gaseous TaCl5(PMe3) by PBE0-D3(BJ) => magnitude of the dipole moment 6.03 D, HOMO eigenvalue -7.92 eV, calculated H-L gap 4.88 eV, ZPE 319.1 kJ mol⁻¹, S° at T = 298 K 556 J/(mol K), harmonic wavenumber of the strongest infrared band 349 1/cm
gas-phase reaction MoCpEt(CO)3 → MoCp(CO)3 + Et by PBE0-D3(BJ) => Mo-C internuclear distance to the outgoing ligand in the undissociated reactant 2.333 Å, total Wiberg-Mayer bond order to the dissociating ligand 0.60, reciprocal of the compliance constant of the bond that breaks 120 N/m, q_Bader(leaving ligand) in the reactant -0.22 e, electronic dissociation energy to unrelaxed fragments 224 kJ mol⁻¹
adsorbed CH3NH2 on Si-terminated NiSi2(111) by detailed balance with unit sticking on r²SCAN+rVV10//rev-vdW-DF2 (remark: the same calculation in rev-vdW-DF2 missed its lab check on binding energies) => log10(k_des/s⁻¹) at 200 °C 4.1, log10(k_des/s⁻¹) at 300 °C 6.2, log10(k_des/s⁻¹) at 400 °C 7.7
interfacial Cl in the Mo(110)/Ti-TiN(111) coincidence interface (Ti-terminated TiN), 0.98 nm² of interface per solute atom, surface cell ratio 14:13, relative rotation 0.8°, residual TiN strain 0.2% / -2.7% by r²SCAN (remark: this method missed its lab check; an idealized interface, with no sites tried inside the TiN) => change in ideal work of separation per segregant atom, Rice-Wang thermodynamic model, segregant on the Mo fracture surface (negative if embrittling) -4.68 eV, change in work of separation per unit area (solute on the Mo fracture surface) -0.76 J/m2
Ti3B4 (Immm, #71) by r²SCAN + Boltzmann transport (remark: this method missed its lab check) => phonon-limited electrical resistivity along a at 373 K 11.7 μΩ cm, ρb(373 K), phonon-limited 23.8 μΩ cm, electron-phonon resistivity at 373 K along [001] 26.4 μΩ cm, phonon-limited electrical resistivity at 373 K, averaged over directions 18.1 μΩ cm
gas-phase reaction Os(PF3)5 → Os(PF3)4 + PF3 by r²SCAN-D4//PBE0-D3(BJ) (remark: this method missed its lab check) => bond dissociation energy at 298 K (as an enthalpy) 215.2 kJ mol⁻¹
β-Ga2O3 (space group C2/m) doped with 3.2×10²¹ cm⁻³ Mo (8.33% substitution on the Ga sublattice), periodically repeated neutral dopants, site with 6 O neighbors, r2SCAN lattice constants of the pristine host, no SOC by HSE06 on r²SCAN geometries (remark: not checked against measurements) => calculated undoped host band gap 4.151 eV
bare Ru(0001), reaction [C5H14NSi]* + Hf(MeCp)2Me(OMe) → Me* + [C5H14NSi]Hf(MeCp)2(OMe)* (Hf(MeCp)2Me(OMe) = methoxo(methyl)bis(methylcyclopentadienyl)hafnium) at a full inhibitor layer of (dimethylamino)trimethylsilane (bound by SiMe3(NMe2) → SiC5H14N* + ½ H2; 1.9 per nm²), 1.57 nm² cell, gas at 10 Pa by transition-state theory on rev-vdW-DF2//r²SCAN+rVV10 (remark: not checked against measurements; from a constrained structure, not a true saddle; with estimated vibrations) => log10 of the rate constant from the adsorbed state in s⁻¹ at 250 °C -12.7
low-density a-InGaZnO4 (ρ = 5.53 g/cm³), O atom (bonded to 1 In, 2 Ga and 1 Zn; to 1 In and 2 Ga without the defect; 3.40 Å from the defect) at an O vacancy holding one H (charge +1; as H on metal; the missing O was bonded to 1 Ga and 2 Zn; nearest metals Zn at 2.1 Å, Ga at 2.2 Å, Zn at 2.5 Å, Zn at 3.3 Å and Ga at 3.8 Å) by LAK on r²SCAN geometries (remark: such values missed their lab check; a learned potential made the glass; includes a lasting rearrangement of the glass) => ¹⁷O QCC (C_Q) -2.37 MHz
aqueous species MoF3(OH)(H2O)2⁻, quartet state, octahedral geometry by B3LYP-D4/C-PCM with no outer waters => maximum harmonic frequency ω_max 3815 1/cm
pristine p(2×2)-reconstructed Ge(100) with buckled dimers, surface Ge atom (bonded to 3 Ge, and to Ga of the adsorbate; 0.3 Å below the adsorbate-free surface's top heavy atom) beside reacted GaMe3 (split into C2H6Ga (on Ge) and CH3 (on Ge)), at a coverage of 0.78/nm² by PBEsol ΔSCF on r²SCAN+rVV10 geometries (remark: its lab check passed, but had no case like this; a 3p hole stands in for the 3d one; other products may be lower) => Ge 3d5/2 core ionization energy (relative to the vacuum level of the surface with no adsorbate, calibrated using one experimental peak) 33.70 eV, Ge 3d5/2 CLS relative to the substrate component -0.12 eV
cubic BP, Fe substituting for B by DD-RSH-CAM (remark: this method missed its lab check) => most positive stable charge 1 e, lower end of the stable charge-state range -1 e
RhH(PF3)4 adsorbed on Si-terminated MnP-type RhSi(011) (axes b < a < c) precovered with 5.1 I per nm², 1.58 nm² cell by RPBE//rev-vdW-DF2 (remark: the same calculation in rev-vdW-DF2 missed its lab check on clean surfaces; the search may have missed a lower arrangement of the layer) => chemisorption or physisorption energy (negative if bound) 0.24 eV, adsorption energy penalty vs. the clean surface (positive = weaker binding) -0.12 eV
HfN (Fm-3m), Mo migration by the interstitial mechanism by HSE06 on r²SCAN geometries (remark: not checked against measurements; a hybrid on so coarse a k-mesh is unreliable in a metal) => migration barrier in all three dimensions 1.62 eV
amorphous Si3N4 with 4.3 NH2 and 4.3 NH per nm², reaction Ru(PhEt)(Et-chd) → Ru(PhEt)* + Et-chd (Ru(PhEt)(Et-chd) = (1-ethyl-1,4-cyclohexadiene)(ethylbenzene)ruthenium) at a full inhibitor layer of butanal (bound by butanal → C4H8O*; 0.9 per nm²), 1.16 nm² cell by r²SCAN+rVV10 (remark: not checked against measurements; its edge-sharing tetrahedra may be unusually reactive; one patch of a glass that a learned potential made; the slab has a lower form) => ΔE, separated reactants → separated products 1.93 eV
amorphous SiO2 surface model (OH coverage = 4.1 nm⁻²), band of the antisymmetric C-H stretch of CH3 bonded to N (the highest in wavenumber of 3 such; one mode per cell) at the reacting site after the step O-H* + O-Hf(C5H5)(NMe2)2* → (O)2Hf(C5H5)(NMe2)* + HNMe2 (earlier: HfCp(NMe2)3 binds at O-H and loses NMe2 as HNMe2), supercell cross-section 1.5 nm² by r²SCAN+rVV10 (remark: such values missed their lab check in r2SCAN+rVV10; one small patch, and a learned potential made the glass; the product may have lower forms) => harmonic frequency 3107 1/cm, Morse estimate of the anharmonic vibrational wave number 2980 1/cm, harmonic wavenumber after deuteration (H → D) 2299 1/cm
an O vacancy near the interface of amorphous Al2O3 on amorphous SiO2, 5.2 Å into the amorphous Al2O3 from interface 1, at a site bonded to 4 Al by r²SCAN (remark: one site in one model; shallow levels aren't counted; a nearby site is lower; a lower state of another sort isn't counted; includes a wider rearrangement of the stack; a lower structure may be missing) => equilibrium charge state for EF = E_VBM of a-Al2O3 2 e, stable charge state with the Fermi level at the conduction band minimum of a-Al2O3 -2 e
pair of neutral Be and Pd atoms in vacuum, lowest state found, impact parameter b = 0, vs. Ecm by scalar-relativistic Hartree-Fock (remark: not checked against measurements) => minimum interatomic separation R_min in a collision at 1000 eV 0.358 Å, minimum interatomic separation R_min in a collision at 3000 eV 0.2209 Å
one Ni atom on a free-standing graphene monolayer with a divacancy and 4 substitutional N at its rim by r²SCAN+rVV10 (remark: this method missed its lab check) => −ΔE_ads at the most stable site, relative to the free atom 7.89 eV, formation energy at the most stable site, referenced to bulk Ni -3.04 eV, energy of the lowest-energy site referenced to the adatom on the pristine sheet -6.69 eV
single Hf atom on freestanding pristine hexagonal bilayer SiO2 by r²SCAN+rVV10 (remark: this method missed its lab check; a lower state that displaces an atom of the sheet isn't counted) => −ΔE_ads at the most stable site, relative to the free atom 1.92 eV, formation energy at the most stable site, referenced to bulk Hf 4.77 eV
dissociation of Al(N(CH3)2)2Cl* into Al(N(CH3)2)2* and Cl* on Al/Sc-terminated Al3Sc(111) by r²SCAN+rVV10//rev-vdW-DF2 (remark: the same calculation in rev-vdW-DF2 missed its lab check) => activation barrier relative to the adsorbed reactant 0.56 eV, TS energy vs. gas-phase reactant -1.68 eV
amorphous multicomponent oxide with In, Ga and Zn cations in a mole ratio of 2:1:2, O atom (bonded to 3 In and 1 Zn; 3.06 Å from the defect) at an O vacancy holding one H (charge -1; as H on metal; the missing O was bonded to 3 In; nearest metals In at 2.1 Å, In at 2.1 Å, In at 2.2 Å, Ga at 3.3 Å and In at 3.3 Å) by r²SCAN (remark: not checked against measurements; a learned potential made the glass; metals trap two of the electrons, and in HSE06 such forms are almost never as stable as charge +1; without the cell's charged background, about 0.2 eV higher per unit of positive charge; with the core hole its sign may differ) => initial-state O 1s binding energy relative to the average for oxygen in the defect-free film 0.10 eV, change in the atom's initial-state O 1s binding energy on introducing the defect -0.01 eV
Mn2(CO)10 adsorbed on hydroxylated α-Al2O3(0001), with 15.3 bridging OH per nm², coverage 0.73 per nm², intact by r²SCAN+rVV10 => length of the shortest O-H···O H-bond, measured from the surface H atom to the acceptor 2.23 Å
gas-phase reaction Si2Cl6 → Si(SiCl3)Cl2 + Cl by a collision-limit estimate on r²SCAN-D4//PBE0-D3(BJ) (remark: not checked against measurements) => common logarithm of an upper bound on the high-pressure-limit rate constant in s⁻¹ at 200 °C -30.0, common logarithm of an upper bound on the high-pressure-limit rate constant in s⁻¹ at 300 °C -21.6, common logarithm of an upper bound on the high-pressure-limit rate constant in s⁻¹ at 400 °C -15.8
elementary step CH3CCH* → CH3CC* + H* at the Al/Co-terminated (110) surface of CoAl by RPBE//rev-vdW-DF2 => activation barrier relative to the adsorbed reactant 0.94 eV, TS energy vs. gas-phase reactant -1.05 eV
B_Al in RhAl(110) (Al/Rh-terminated, site depth 2.2 Å) by RPBE on rescaled rev-vdW-DF2 geometries (remark: the same calculation in rev-vdW-DF2 missed its lab check on pure metals) => ΔE for host + BH3(g) → host with B in place of one Al + 3/2 H2(g) + Al(s) 1.68 eV, segregation energy relative to the equivalent site 4.3 Å below the surface (negative if this site is favored) -0.30 eV
perovskite polymorph of GdScO3, film orientation: (001), biaxial strain: -2%, SG: P21/m, axes: pseudocubic, a ≤ b by PBEsol on r²SCAN+rVV10 geometries (remark: this method missed its lab check) => a-axis high-frequency permittivity ε∞ 4.95, ε^∞_bb 4.68, optical dielectric constant along the c axis 4.95
the gas-phase oxidative addition Ir(MeCp) + CH3OH → IrH(CH3O)(MeCp) by transition-state theory with Eckart tunneling on PBE0-D3(BJ)//ωB97X-D3(BJ) (remark: the same calculation in ωB97M-V missed its lab check on rates; needs a change of spin, so may be far slower; overstated, as the saddle lies below the reactants; may be far slower at low pressure; strong spin-orbit coupling is left out) => log10 of the high-pressure-limit rate constant (cm³ molecule⁻¹ s⁻¹) for the singlet pathway at 100 °C -9.4, log10 of the high-pressure-limit rate constant (cm³ molecule⁻¹ s⁻¹) for the singlet pathway at 200 °C -9.4, log10 of the high-pressure-limit rate constant (cm³ molecule⁻¹ s⁻¹) for the singlet pathway at 300 °C -9.5, log10 of the high-pressure-limit rate constant (cm³ molecule⁻¹ s⁻¹) for the singlet pathway at 400 °C -10.1
HF-mediated Si–N bond cleavage in the Si(OH)2F-NHSiH3 cluster model of SiN_x in water, microsolvated by 3 extra waters, 1 mol/L etchant, associative route by LC-ωPBE-D3(BJ)/SMD//B3LYP-D4 (remark: this method missed its lab check) => G_rel of the product complex (25 °C, reference: infinitely separated reactants) -36.0 kJ mol⁻¹
pair of neutral Li and Ne atoms in vacuum, stationary Li atom bombarded by Ne at the stated lab energy, classical treatment, repulsive wall only, lowest state found by scalar-relativistic r²SCAN (remark: not checked against measurements) => nuclear stopping cross-section Sn(E) at E = 391 eV 174 eV Å², nuclear stopping cross-section Sn(E) at E = 1172 eV 208 eV Å², nuclear stopping cross-section Sn(E) at E = 3908 eV 224 eV Å², nuclear stopping cross-section Sn(E) at E = 11723 eV 203 eV Å²
amorphous Si4O5N2 network, one Kr atom, most favorable site in one cell, center to nearest glass atom 2.63 Å before insertion, shortest contact after insertion 2.85 Å for Kr–O by PBE0-D3(BJ) on r²SCAN+rVV10 geometries (remark: not checked against measurements; a learned potential made the glass) => ΔE_sol (free gas → dissolved state, negative if exothermic) 0.17 eV
the reaction (Cp)* → CHCHCHCHCH* on Rh(111) precovered with 9.9 O per nm², 1.01 nm² cell by rev-vdW-DF2 (remark: not checked against measurements; the layer rearranges into a higher form than its reference, and a lower one may exist; the search may have missed a lower arrangement of the layer) => energy change of the surface reaction, each species adsorbed on its own 1.46 eV